Computed values

According to r²SCAN, Au3Pd3V2 (Fmmm) has a calculated density of 13.23 g/cm^3, a nearest-neighbor distance averaged over all atoms of 2.798 Å, a unit cell dimension a of 7.849 Å, a cell length b of 7.980 Å, a cell length c of 8.112 Å and a mean interatomic distance between palladium and its 12 nearest neighbouring atoms of 2.822 Å.
At the r²SCAN level, CdAl4As2P2S (Pm) shows a calculated density of 3.468 g/cm^3, a nearest-neighbor distance averaged over all atoms of 2.389 Å, a unit cell dimension a of 6.861 Å, a cell length b of 3.963 Å, a cell length c of 16.51 Å and a ∠(a, c) of the conventional cell of 97.96 degrees.
At the r²SCAN level, Y2BiPS2 (P-4m2) shows a calculated density of 5.994 g/cm^3, a nearest-neighbor distance averaged over all atoms of 2.791 Å, a mean interatomic distance between bismuth and its 4 nearest neighbouring atoms of 2.781 Å and a mean interatomic distance between phosphorus and its 4 nearest neighbouring atoms of 2.781 Å.
According to r²SCAN, HfZrNi12Sb2 (I4/mmm) has a calculated density of 10.01 g/cm^3, a nearest-neighbor distance averaged over all atoms of 2.606 Å, a unit cell dimension a of 5.245 Å, a cell length c of 14.69 Å, a mean interatomic distance between hafnium and its 12 nearest neighbouring atoms of 2.613 Å and a mean interatomic distance between zirconium and its 12 nearest neighbouring atoms of 2.622 Å.
According to r²SCAN, Fe3Pt5CoNi (Pm) has a calculated density of 15.30 g/cm^3, a nearest-neighbor distance averaged over all atoms of 2.650 Å, a unit cell dimension a of 6.069 Å, a cell length b of 3.687 Å, a cell length c of 6.114 Å and a ∠(a, c) of the conventional cell of 90.22 degrees.
According to r2SCAN+D3(BJ), AgF12NbTa (P1) has a calculated density of 4.804 g/cm^3, a nearest-neighbor distance averaged over all atoms of 1.922 Å, a unit cell dimension a of 4.988 Å, a cell length b of 5.439 Å, a cell length c of 8.832 Å and a mean interatomic distance between tantalum and its 6 nearest neighbouring atoms of 1.921 Å.
According to r²SCAN, AlGa3S2Se3 (Cm) has a calculated density of 4.808 g/cm^3, a nearest-neighbor distance averaged over all atoms of 2.493 Å, a unit cell dimension a of 12.65 Å, a cell length b of 3.641 Å, a cell length c of 9.170 Å and a ∠(a, c) of the conventional cell of 118.5 degrees.
At the GGA-PBEsol level, AgBr3Cl3Cs2Pb (Fmm2) shows a calculated density of 4.799 g/cm^3, a nearest-neighbor distance averaged over all atoms of 2.877 Å, a unit cell dimension a of 10.62 Å, a cell length b of 11.11 Å, a cell length c of 10.88 Å and a mean interatomic distance between chlorine and its 2 nearest neighbouring atoms of 2.657 Å.
According to r²SCAN, PdSnSr (P-62m) has a calculated density of 7.062 g/cm^3, a nearest-neighbor distance averaged over all atoms of 2.983 Å, a unit cell dimension a of 7.634 Å, a cell length c of 4.371 Å and a mean interatomic distance between tin and its 6 nearest neighbouring atoms of 3.013 Å.
According to HSE, Sr2GeO4 (strontium orthogermanate) (P21/c) has a calculated density of 4.928 g/cm^3, a nearest-neighbor distance averaged over all atoms of 1.953 Å, a unit cell dimension a of 5.866 Å, a cell length b of 7.231 Å, a cell length c of 11.11 Å and a ∠(a, c) of the conventional cell of 116.9 degrees.
At the r2SCAN+D3(BJ) level, GeS4Se4Sn3 (P1) shows a calculated density of 4.186 g/cm^3, a nearest-neighbor distance averaged over all atoms of 2.385 Å, a unit cell dimension a of 6.246 Å, a cell length b of 6.370 Å, a cell length c of 8.820 Å and a mean interatomic distance between germanium and its 4 nearest neighbouring atoms of 2.268 Å.
At the HSE level, CaCsH4Rb (Cmcm) shows a calculated density of 2.766 g/cm^3, a nearest-neighbor distance averaged over all atoms of 2.506 Å, a unit cell dimension a of 6.444 Å, a cell length b of 15.19 Å, a cell length c of 6.441 Å and a mean interatomic distance between cesium and its 9 nearest neighbouring atoms of 3.203 Å.